Simulation summary

## α-Al$_{2}$O$_{3}$ (R-3c), substitutional nickel on the aluminum site ($\mathrm{Ni_{Al}}$), charge -1, 2 unpaired electrons
PBEsol results
radial distance R of the 3 nearest O atoms from Ni: 1.97 angstrom
Ni–O bond-stretching force constant (3 nearest O neighbours): 6.5 eV/Å²
distance from Ni to each of its 4th through 6th closest O neighbors: 2.07 angstrom
Ni–O stretching force constant for the 4th to 6th nearest O atoms: 3.2 eV/Å²